We ran r²SCAN+D3(BJ) on K2Rb2SeTe (R3m) and found that its εs is 5.6.
We ran HISS on MgIrGa (I4mm) (remark: doubtful: differences from other cells or methods may come from unequal k-meshes, smearings or other settings) and found that its minimum optical phonon frequency ω_min at the Γ point (imaginary modes negative) is 179.1 1/cm.
When rhombohedral InAlSe3 (R32) is calculated with r²SCAN, the V/N is 23.1 Å³ per atom.
We ran r²SCAN on hexagonal Ti2InP (P63/mmc) and found that its V/N is 18.1 Å³ per atom.
When rhombohedral In2GeS (R-3m) is calculated with MS0, the DOS within ~0.2 eV of EF is 0.393 states/eV per atom and the average vF is 8.554 10⁵ m/s.
When trigonal Mg3Cd2HgTe6 (P3m1) is calculated with r²SCAN, the minimum optical phonon frequency ω_min at the Γ point (imaginary modes negative) is 17.84 1/cm, the mean κ_lat (T = 300 K) is 2.668 W m⁻¹ K⁻¹ and the average lattice thermal conductivity of the isotopically pure crystal at 300 K is 2.736 W m⁻¹ K⁻¹.
When tetragonal Sc2AlN3 (I4/mmm) (+1.5% uniaxial strain along [001]) is calculated with GAM, the calculated band gap Eg is 0.33 eV.
We ran PET-MAD-S 1.6 (machine-learned potential) on CaHgF4 (P4/mmm) (1 + 1 superlattice) and found that its mean κ_lat (T = 300 K) is 2.919 W m⁻¹ K⁻¹, its lattice thermal conductivity κ⊥ (normal to c) at 300 K is 3.166 W m⁻¹ K⁻¹, its κph ∥ c at 300 K is 2.425 W m⁻¹ K⁻¹ and its average lattice thermal conductivity of the isotopically pure crystal at 300 K is 2.923 W m⁻¹ K⁻¹.
When tetragonal BePbZnCdS4 (I-4) is calculated with PET-OMat-S (machine-learned potential), the highest Gamma-point phonon wavenumber of the calculated cell is 480.4 1/cm.
When rhombohedral Na4BaP2 (R-3m) is calculated with MVS, the conduction-band effective mass is 0.22 m_0.
When monoclinic ScSb3Se4S2 (Pm) is calculated with rVV10, the conduction-band effective mass is 0.31 m_0.
We ran DFT-LDA on tetragonal ordered ScSb0.5As0.5 (P4/mmm) and found that its calculated band gap Eg is 0.00 eV.